We ran HSE on Na2CaHfTe4 [P2/m] (+2% biaxial strain in the (010) plane) and found that its computed smallest direct gap is 0.813 eV, its energy relative to the unstrained cell is 4.551 meV/atom and its mean in-plane stress, positive in tension is 1.152 GPa.

We ran HSE12 on monoclinic PdSe$_2$ and found that its computed smallest direct gap is 0.790 eV.